Q: What does HSE06 on r2SCAN+rVV10 geometries give for a substrate-free HfO2 film with a thickness of 6 cation layers, cut parallel to the (001) plane of the polar Pca21 crystal (c is the polar axis, 1 O per 26 Å² exchanged for F on each surface (2 F per O), faces assigned from the as-cleaved polarization) (remark: not checked against measurements; the film left that phase as it relaxed, and what it became depends on the search; the k-mesh can miss a band edge)?
A: The ionization potential of the positively poled surface is 8.53 eV, the ionization potential (IP) of the negative polar face is 8.67 eV, the electron affinity (EA) on the face with positive polarisation charge is 3.05 eV, the EA of the negatively polarized surface is 3.18 eV and the calculated band gap (counting any surface states) is 5.49 eV.

Q: What does one-shot HSE06 on r2SCAN+rVV10 orbitals and geometries give for a free-standing (100) film of 2 cation layers cut from cubic (Fm-3m) ZrO2 (bare, held to its symmetry) (remark: not checked against measurements; keeps its phase only while its symmetry is held; the k-mesh can miss a band edge)?
A: The ionization energy averaged over both surfaces is 8.03 eV, the depth of the conduction band minimum below the vacuum level, averaged over both faces is 5.55 eV and the calculated band gap (counting any surface states) is 2.48 eV.

Q: What does r2SCAN+rVV10 give for a free-standing (100) film of 8 cation layers cut from tetragonal (P42/nmc) Hf0.5Zr0.5O2 (indexed on a 3.6 × 3.6 × 5.2 Å cell, Hf and Zr in alternate planes, at +3% biaxial strain, bare) (remark: the same calculation in HSE06 missed its lab check; it may have no barrier to the lower form; only metastable; the k-mesh can miss a band edge)?
A: The average bulk-referenced IP of the two surfaces is 7.06 eV.